Calculated properties

## O8 Ti2 V1 W1 (C222, no. 21)
GGA-PBEsol results
formation energy from the elements: -2.65 eV/atom

## Hf2 N6 Ta1 Zr3 (P3m1, no. 156)
LDA results
D(E) averaged from about 0.4 eV below to about 0.4 eV above E<sub>F</sub>: 0.293 states/eV per atom

## Fe2 Ni1 (P-3m1, no. 164), +2% biaxial strain in the (0001) plane, other dimensions held
EAM (force field) results
E<sub>strain</sub>: 9.029 meV/atom
avg. in-plane stress (+ = tension): 5.936 GPa

## Cs1 O8 P2 Sb1 (P-3, no. 147), +0.8% uniaxial strain along [0001]
GGA-PBEsol results
remark: without LO-TO splitting
highest phonon wavenumber at q = 0 (without LO–TO splitting): 1220 cm⁻¹

## ordered Cd<sub>0.5</sub>Hg<sub>0.5</sub>BeS<sub>2</sub> (P3m1, no. 156)
HSE06@PBE results
theoretical energy gap: 1.90 eV

## Mo1 O12 Te3 (R-3, no. 148), +0.5% biaxial strain in the (0001) plane
GGA-PBE results
volume: 12.8 Å^3/atom

## CoNi3Ge2Si2 (Pm), -0.75% biaxial strain in the (001) plane
LDA results
D(E) averaged from about 0.2 eV below to about 0.2 eV above E<sub>F</sub>: 0.310 states/eV per atom

## TaW (Cmmm)
r²SCAN results
d<sub>max</sub> from W to its first coordination shell: 2.816 Å